According to r2SCAN+rVV10, orthorhombic PtSi(101) on a cubic ZrRu(110) substrate has a work of separation per unit area of 3.76 J/m2, a minimum interfacial distance of 2.40 Å and a contact potential difference (CPD) of 0.84 eV. According to r2SCAN+rVV10, R-3m Ca2AsI(0001) on I41/amd ThCl4(100) has a work of separation per unit area of 0.64 J/m2, a minimum interfacial distance of 2.88 Å and an interface dipole barrier of -0.45 eV. According to r2SCAN+rVV10, monoclinic TaSb$_2$(001) on a tetragonal AlInAs$_2$(100) [zincblende (110)] substrate (remark: this method failed a lab check: work of separation) has a work of separation per unit area of 1.84 J/m2. According to r2SCAN+rVV10, I-42d CdGeAs2(100) on F-43m AlAs(100), fit 2 has a work of separation per unit interface area of 2.06 J/m2, a minimum distance across the interface of 2.40 Å and an interface dipole potential step of -0.60 eV. At the r2SCAN+rVV10 level, trigonal BaMg$_2$As$_2$(10$\bar{1}$1) on a hexagonal MoS$_2$(0001) substrate shows a work of separation per unit area of 0.43 J/m2, a minimum interfacial distance of 2.71 Å and an interface dipole barrier of -0.74 eV. At the r2SCAN+rVV10 level, the Cu(001)/YPO$_4$(100) interface (remark: this method failed a lab check: a work of adhesion's change between two substrates) shows an interface separation energy of 0.80 J/m2, an adhesion work (no more than twice the surface energy of the metal) of 0.80 J/m2 and a contact angle θ of 127 deg. At the r2SCAN+rVV10 level, P21/m ZrS3(001) on Pnnm FeAs2(010) shows a work of separation per unit area of 0.29 J/m2, a minimum interfacial distance of 3.28 Å and an interface dipole barrier of -0.18 eV. At the r2SCAN+rVV10 level, the Zr(0001)/Si$_2$N$_2$O(010) interface (remark: this method failed its lab check) shows an interface separation energy of 3.21 J/m2, an adhesion work (no more than twice the surface energy of the metal) of 3.21 J/m2 and a contact angle θ of 50 deg. According to r2SCAN+rVV10, the TiN(001)/Al-terminated Ti$_2$AlN(0001) interface has an interface separation energy of 1.54 J/m2, an adhesion work (no more than twice the surface energy of the metal) of 1.54 J/m2, a contact angle θ of 98 deg and an interfacial spacing d of 2.21 Å. According to r2SCAN+rVV10, cubic GaSb(110) on a zircon-type HfSiO$_4$(100) substrate has a work of separation per unit area of 0.69 J/m2, a minimum interfacial distance of 2.06 Å and an interface dipole barrier of 0.01 eV. At the r2SCAN+rVV10 level, hexagonal Cr$_2$AlC(0001) on a trigonal BaMg$_2$P$_2$(0001) substrate (remark: this method failed a lab check: work of separation) shows a work of separation per unit area of 2.39 J/m2. At the r2SCAN+rVV10 level, F-43m CdSe(110) on Fm-3m HfO2(110) shows a work of separation per unit area of 0.77 J/m2, a minimum interfacial distance of 2.22 Å and an interface dipole barrier of 1.49 eV. According to r2SCAN+rVV10, tetragonal ZnGeP$_2$(101) on a tetragonal CuInS$_2$(101) substrate, coincidence cell 2 has a work of separation per unit interface area of 1.13 J/m2, a minimum distance across the interface of 2.19 Å and an interface dipole potential step of -0.16 eV. According to r2SCAN+rVV10, orthorhombic ScAlN$_2$(100) [wurtzite (11-20)] on a cubic InSb(110) substrate has a work of separation per unit area of 0.81 J/m2, a minimum interfacial distance of 2.11 Å and an interface dipole barrier of -2.28 eV. According to r2SCAN+rVV10, the Pt(001)/VN(001) interface has an interface separation energy of 2.59 J/m2, an adhesion work (no more than twice the surface energy of the metal) of 2.59 J/m2, a contact angle θ of 88 deg and an interfacial spacing d of 1.88 Å. At the r2SCAN+rVV10 level, cubic LaP(100) on a half-Heusler YPtSb(100) substrate shows a work of separation per unit area of 1.18 J/m2, a minimum interfacial distance of 2.58 Å and an interface dipole barrier of -0.68 eV. According to r2SCAN+rVV10, rhombohedral Y$_2$C(0001) on a cubic ZrO$_2$(111) substrate (remark: this method failed a lab check: work of separation) has a work of separation per unit area of 1.86 J/m2. According to r2SCAN+rVV10, tetragonal Cu$_2$ZnSiTe$_4$(110) on a tetragonal BaTiO$_3$(100) substrate has a work of separation per unit area of 0.53 J/m2, a minimum interfacial distance of 1.92 Å and an interface dipole barrier of 0.46 eV. According to r2SCAN+rVV10, rhombohedral AlF$_3$(0001) on a trigonal ZrS$_2$(0001) substrate has a work of separation per unit area of 0.15 J/m2, a minimum interfacial distance of 2.97 Å and an interface dipole barrier of 0.06 eV. At the r2SCAN+rVV10 level, monoclinic SrGa$_4$O$_7$(110) on a rhombohedral RbNdO$_2$(10$\bar{1}$4) substrate shows a work of separation per unit area of 1.50 J/m2, a minimum interfacial distance of 1.82 Å and an interface dipole barrier of 1.58 eV. According to r2SCAN+rVV10, Mg(0001) on Al2O3(0001) (corundum structure) (remark: this method failed its lab check) has an interface separation energy of 1.34 J/m2, an adhesion work (no more than twice the surface energy of the metal) of 1.33 J/m2 and a contact angle θ of 0 deg. At the r2SCAN+rVV10 level, ferroelectric orthorhombic ZrO$_2$(100) on a cubic SrSe(100) substrate shows a work of separation per unit area of 0.61 J/m2, a minimum interfacial distance of 2.44 Å and an interface dipole barrier of 0.31 eV. According to r2SCAN+rVV10, rhombohedral Ca$_2$PI(10$\bar{1}$4) on a cubic ZnS(110) substrate has a work of separation per unit area of 0.49 J/m2, a minimum interfacial distance of 2.37 Å and an interface dipole barrier of -1.03 eV. At the r2SCAN+rVV10 level, hexagonal TaB$_2$(10$\bar{1}$1) on a trigonal Te(10$\bar{1}$0) substrate (remark: this method failed a lab check: work of separation) shows a work of separation per unit area of 1.11 J/m2. At the r2SCAN+rVV10 level, cubic BAs(110) on a monoclinic As$_2$Se$_3$(010) substrate shows a work of separation per unit area of 0.30 J/m2, a minimum interfacial distance of 2.11 Å and an interface dipole barrier of 0.63 eV. At the r2SCAN+rVV10 level, cubic InAs(111)A on a trigonal MgBe$_2$N$_2$(0001) substrate shows a work of separation per unit area of 0.51 J/m2, a minimum interfacial distance of 2.73 Å and an interface dipole barrier of 0.73 eV. According to r2SCAN+rVV10, cubic LaRh$_2$(100) on a cubic RuS$_2$(100) substrate (remark: this method failed a lab check: work of separation) has a work of separation per unit area of 2.60 J/m2. At the r2SCAN+rVV10 level, Fm-3m Xe(100) on R-3c FeBO3(10-11) shows a work of separation per unit area of 0.19 J/m2, a minimum interfacial distance of 3.14 Å and an interface dipole barrier of -0.40 eV. At the r2SCAN+rVV10 level, fcc Ag(110) on an orthorhombic Fe$_3$Al$_2$Si$_4$(010) substrate shows a work of separation per unit area of 2.48 J/m2, a minimum interfacial distance of 2.52 Å and a contact potential difference (CPD) of 0.13 eV. At the r2SCAN+rVV10 level, fcc Pd(111) on a β-K$_2$SO$_4$(100) substrate (remark: this method failed a lab check: work of separation) shows a work of separation per unit area of 0.39 J/m2. According to r2SCAN+rVV10, cubic HfC(100) on a cubic BeS(100) substrate (remark: this method failed a lab check: work of separation) has a work of separation per unit area of 1.35 J/m2. According to r2SCAN+rVV10, rhombohedral Y$_2$C(0001) on a tetragonal TiAl$_3$(101) substrate has a work of separation per unit area of 2.47 J/m2, a minimum interfacial distance of 2.88 Å and a contact potential difference (CPD) of -0.48 eV.